First-principles data

Crystal & Symmetry & Method & Magnitude of the Pd quadrupole coupling constant [MHz] & Highest nuclear quadrupole resonance frequency of palladium [MHz] \\
\hline
TiPd$_{2}$Pt$_{9}$ & P4/mmm & r²SCAN & 29.3 & 8.79 \\